First-principles data

PBE gives Pb₂MgSSe₂ (space group Immm) (ε_biax = +3% in the (010) plane) a strain-induced change in total energy of 18.16 meV/atom and a direction-averaged in-plane stress σip (positive for tension) of 3.299 GPa.
LDA predicts that SnO2 (space group P63mc) (+4.5% biaxial strain in the (0001) plane) has a strain-induced change in total energy of 50.04 meV/atom and a direction-averaged in-plane stress σip (positive for tension) of 13.34 GPa.
rigid-ion Morse (force field) predicts that 2H-CuAlO₂ (space group P6₃/mmc) (ε_biax = +1.2% in the (0001) plane) has a strain-induced change in total energy of 3.321 meV/atom and a direction-averaged in-plane stress σip (positive for tension) of 4.399 GPa.
optB88-vdW gives ZnSiN₂ (space group R3m) (ε_biax = -2% in the (0001) plane) a strain-induced change in total energy of 10.31 meV/atom and a direction-averaged in-plane stress σip (positive for tension) of -8.037 GPa.
CHGNet 0.3.0 (machine-learned potential) predicts that BiPd (space group P6₃/mmc) (+2.4% uniaxial strain parallel to [11̄00]) has a strain-induced change in total energy of 0.298 meV/atom and a tension-positive uniaxial stress of 0.182 GPa.
PBE gives AgInPCl (space group P3m1) (ε_biax = +4.5% in the (101̄0) plane, all other strains zero) a strain-induced change in total energy of 24.22 meV/atom and a direction-averaged in-plane stress σip (positive for tension) of 2.524 GPa.
PBEsol predicts that Rb₅Cl₃Br₂ (space group Immm) (ε_biax = +0.5% in the (001) plane) has a strain-induced change in total energy of 0.013 meV/atom and a direction-averaged in-plane stress σip (positive for tension) of 0.134 GPa.
MACE-MPA-0 (machine-learned potential) gives TiNbRu₂ (space group P4/mmm) (ε_biax = +2% in the (001) plane) a strain-induced change in total energy of 5.907 meV/atom and a direction-averaged in-plane stress σip (positive for tension) of 3.494 GPa.
r2SCAN gives Ru₄GeSi₃ (space group R3) (ε_biax = +2% in the (0001) plane) a strain-induced change in total energy of 14.12 meV/atom and a direction-averaged in-plane stress σip (positive for tension) of 8.197 GPa.
PBE+D3(BJ) gives NbOI₂ (space group C2) (-2% uniaxial strain parallel to [001]) a strain-induced change in total energy of 3.022 meV/atom and a tension-positive uniaxial stress of -1.824 GPa.
PET-MAD-S 1.6 (machine-learned potential) predicts that Ta2NbW2C5 (space group R-3m) (+3% biaxial strain in the (0001) plane) has a strain-induced change in total energy of 25.35 meV/atom and a direction-averaged in-plane stress σip (positive for tension) of 12.69 GPa.
CHGNet 0.3.0 (machine-learned potential) predicts that cubic SrTiO₃ (space group Pm3̄m) (under +0.75% shear between [110] and [001]) has a strain-induced change in total energy of 0.179 meV/atom and a shear stress τ of 0.627 GPa.
rigid-ion Morse (force field) gives Zn2SnGeO6 (space group R3) (+3% biaxial strain in the (0001) plane, other dimensions held) a strain-induced change in total energy of 26.13 meV/atom and a direction-averaged in-plane stress σip (positive for tension) of 12.70 GPa.
r2SCAN+D3(BJ) predicts that CsAuSe (space group Cmcm) (+1.2% uniaxial strain along [100]) has a strain-induced change in total energy of 0.574 meV/atom and a tension-positive uniaxial stress of 0.476 GPa.
PBEsol gives SnSi₁₁ (space group C222) (ε_biax = +0.75% in the (001) plane) (remark: doubtful) a strain-induced change in total energy of 1.359 meV/atom.
PBEsol predicts that BaPbSn₂O₆ (space group P4/mmm) (uniaxial [110] strain of +1.6%, laterally clamped) has a strain-induced change in total energy of 2.779 meV/atom and a tension-positive uniaxial stress of 4.225 GPa.
r2SCAN+rVV10 gives 1T-TiS₂ (space group P3̄m1) (ε_biax = +2% in the (0001) plane, all other strains zero) a strain-induced change in total energy of 7.875 meV/atom and a direction-averaged in-plane stress σip (positive for tension) of 3.494 GPa.
PET-MAD-S 1.6 (machine-learned potential) gives MgHgS2 (space group R3m) (+3% biaxial strain in the (0001) plane) a strain-induced change in total energy of 12.50 meV/atom and a direction-averaged in-plane stress σip (positive for tension) of 2.781 GPa.
CHGNet 0.3.0 (machine-learned potential) gives Hf₃VO₈ (space group C2/m) (+3% uniaxial strain parallel to [010]) a strain-induced change in total energy of 8.026 meV/atom and a tension-positive uniaxial stress of 6.944 GPa.
SevenNet-l3i5 (machine-learned potential) predicts that CoNiO₂ (space group P2/m) (ε_biax = -2.4% in the (001) plane) (remark: doubtful: it relaxed to a cell whose proportions differ from the given one's by over 8%) has a strain-induced change in total energy of 10.43 meV/atom and a direction-averaged in-plane stress σip (positive for tension) of -7.767 GPa.
PET-OMat-S (machine-learned potential) predicts that BaYAgCuO₅ (space group P4mm) (ε_biax = -0.5% in the (001) plane) has a strain-induced change in total energy of 0.533 meV/atom and a direction-averaged in-plane stress σip (positive for tension) of -1.184 GPa.
MACE-MPA-0 (machine-learned potential) gives MnFeB₂ (space group P2₁/m) (ε_biax = +1% in the (001) plane, all other strains zero) a strain-induced change in total energy of 2.802 meV/atom and a direction-averaged in-plane stress σip (positive for tension) of 5.641 GPa.
r2SCAN predicts that HgIn (space group R-3m) (+2.4% biaxial strain in the (0001) plane) (remark: doubtful: the k-mesh, or the interpolation on it, may be too coarse) has a strain-induced change in total energy of 2.111 meV/atom and a direction-averaged in-plane stress σip (positive for tension) of 0.391 GPa.
PET-MAD-S 1.6 (machine-learned potential) predicts that CdHg₂Zn₂S₅ (space group Imm2) (ε_biax = +1.5% in the (010) plane, all other strains zero) has a strain-induced change in total energy of 4.339 meV/atom and a direction-averaged in-plane stress σip (positive for tension) of 1.928 GPa.